| compound | symmetry | theory | result |
|---|---|---|---|
| CuZnO2 | P-4m2 | PBE | N(E) within ~0.2 eV of EF 0.626 states/eV per atom; mean Fermi speed 1.897 10⁵ m/s; spin polarisation in the vicinity of the Fermi level -46.27 %; highest spin moment of any atom 0.513 Bohr magnetons |
| ordered Ge0.5Sn0.5VC | P3m1 | PW91 | N(E) within ~0.2 eV of EF 0.877 states/eV per atom |